Simulation summary

r2SCAN+rVV10 run on GeP in Fm-3m finished: theoretical density = 5.09 g/cm^3, decomposition energy ΔEd (compound minus competing phases) = 141 meV atom⁻¹, cohesive energy (E_coh) = 3.68 eV/atom, density of states at the Fermi level = 0.26 per eV per atom; vs observed: GeP (tetragonal high-pressure phase (distorted NaCl), quenched, I4mm): density = 4.9 g/cm³ (X-ray density)
DFT-r2SCAN run on RbMgP in P4/nmm finished: magnetization M = 0.00 Bohr magnetons per atom
r2SCAN+rVV10 run on nickel oxyhydroxide in Cm (remark: the magnetic order is undecided) finished: largest atom-resolved magnetic moment = 0.87 Bohr magnetons, net magnetization = 0.36 T, abs((N_↑ − N_↓)/(N_↑ + N_↓)) at EF = 100 %, ferromagnetic stabilization energy relative to the lowest competing magnetic order = 4 meV per magnetic atom
DFT-r2SCAN run on BaAlF5 in P212121 finished: ε∞ (r2SCAN) = 2.21
DFT-r2SCAN run on CsRh₄Zn₂As₂ in P4/mmm finished: theoretical density = 7.87 g/cm^3, cohesive energy (E_coh) = 3.98 eV/atom, density of states at the Fermi level = 0.332 per eV per atom
r2SCAN+U run on CrWO3F3 in R3 finished: largest atom-resolved magnetic moment = 2.36 Bohr magnetons, net magnetization = 0.00 T, ferromagnetic stabilization energy relative to the lowest competing magnetic order = -4 meV per magnetic atom
DFT-PBE run on TiBeSi in P63/mmc finished: shear modulus = 104.1 GPa, Young's modulus = 249 GPa
r2SCAN+U run on TbFeO3 in Pnma (remark: 4f moments left out) finished: magnetization M = 0.00 Bohr magnetons per atom
r2SCAN+rVV10 run on Cd₃Sb₂ in P4₂/nmc finished: atomic volume = 30.3 Å^3/atom
r2SCAN+U run on NaVCl₃ in P312 finished: magnetization M = 0.00 Bohr magnetons per atom
r2SCAN with spin-orbit coupling run on Sr₂AgO₂I in R3̄m finished: r2SCAN spin splitting at the valence band maximum = 0.000 meV, Rashba parameter at the VBM (r2SCAN) = 0.00 eV Å, CBM spin splitting (r2SCAN) = 0.000 meV, r2SCAN Rashba coefficient αR at the CBM = 0.00 eV Å, valley splitting energy at the top of the valence band with the r2SCAN meta-GGA = 0.000 meV
DFT-HSE06 run on CsPdF₃ in Pm3̄m finished: theoretical VBM–CBM gap = 3.63 eV
r2SCAN+U run on Ac2NiPdO6 in C2/m finished: theoretical density = 9.29 g/cm^3, decomposition energy ΔEd (compound minus competing phases) = -50 meV atom⁻¹
DFT-r2SCAN run on Fe₂SeI₄ in C2 finished: magnetization M = 0.00 Bohr magnetons per atom
DFT-r2SCAN run on Co₃GeSi₂ in P2₁2₁2₁ finished: theoretical density = 7.69 g/cm^3, decomposition energy ΔEd (compound minus competing phases) = 56 meV atom⁻¹, cohesive energy (E_coh) = 4.86 eV/atom, density of states at the Fermi level = 0.17 per eV per atom
DFT-PBE run on MgAuGa in P6₃/mmc finished: theoretical density = 8.78 g/cm^3, cohesive energy (E_coh) = 2.79 eV/atom, density of states at the Fermi level = 0.28 per eV per atom